DFT results

a mean-field microkinetic model on rev-vdW-DF2 (worse than guessing on published processes) run on thermal ALD of rhodium on Rh(111) with [RhCl(PF3)2]2 as the precursor and H2 as the co-reactant, doses: 10 Pa for 2 s then 100 Pa for 10 s, with 5 s purges (remark: this model missed its lab check) finished: lowest temperature of the ALD window (scanned from 50 to 400 °C) = 100 °C, highest temperature of the ALD window (scanned from 50 to 400 °C) = 400 °C
a mean-field microkinetic model on r2SCAN+rVV10//rev-vdW-DF2 (worse than guessing on published processes) run on thermal ALD of Ru on Ru(10-15) from Ru(dmbd)(CO)3, then HCOOH, doses: 10 Pa for 2 s then 100 Pa for 10 s, with 5 s purges, dmbd: 2,3-dimethylbutadiene (remark: this model missed its lab check; every site acts as a step edge in the model; the model has no sink for the precursor's carbon, so any that stays limits growth) finished: lowest temperature of the ALD window (scanned from 50 to 400 °C) = 275 °C
a mean-field microkinetic model on r2SCAN+rVV10//rev-vdW-DF2 (worse than guessing on published processes) run on thermal ALD of Ir on Ir(211) using Ir(CH2CHCH2)3 and NH3, doses: 10 Pa for 2 s then 100 Pa for 10 s, with 5 s purges (remark: this model missed its lab check; every site acts as a step edge in the model; the precursor already loosens a ligand as it lands; the model has no sink for the precursor's carbon, so any that stays limits growth; near this end, growth that counts as self-limited may still rise with the dose) finished: lowest temperature of the ALD window (scanned from 50 to 400 °C) = 350 °C